Within HSE, V_P near the HfO<sub>2</sub>/InP(001) interface with In termination (2.0 Å into the InP from interface 2, the lower cation-terminated (001) face of InP against HfO2, at a site bonded to 4 In) (remark: one site in one model; one charge is only metastable; includes a wider rearrangement of the stack; this method missed its lab check) is found to have an ε(-1/-2) − E<sub>VBM</sub>, InP of 1.82 eV, an E<sub>C</sub> − E<sub>t</sub> (-1/-2, InP) of -0.49 eV, a Fermi level above the amorphous HfO<sub>2</sub> VBM at which charge states -1 and -2 have equal formation energy of 3.35 eV and a CTL (-1/-2) depth below the a-HfO<sub>2</sub> CBM of 2.20 eV.